Within PBEsol on r2SCAN geometries, a struck O lattice atom in silicon(IV) oxide (low-quartz structure, supercell of 180 atoms at 0 K, struck atom bound to 2 Si and launched with 35.7 eV along [-0.37 -0.63 1 -0.83], 23° from the vector to a bonded atom, Si at forward distance 1.5 Å and lateral offset 0.6 Å, one simulation) (remark: not checked against measurements) is found to have a total formation energy of the relaxed residual defects of 4.96 eV. Within HSE06 on r2SCAN geometries, a recoiling C atom in C (space group Fd-3m) (bonded to 4 C, 184-atom cell at 0 K, kicked about 3° off [111], 3° from pointing at a bonded neighbour, on a line that passes 0.1 Å from the C atom 1.5 Å ahead, one trajectory after a recoil of 35.7 eV) (remark: not checked against measurements; run without spin, though a magnetic state lies lower) is found to have a total formation energy of the relaxed residual defects of 17.44 eV.